Computed values

According to r²SCAN, Sc14HfZr (Amm2) has a ΔHf of 0.01 eV/atom.